[MS0] LiCaAs (space group Pnma, orthorhombic), (001) surface, 11.8 Å thick layer: valence band maximum below the vacuum level = 2.71 eV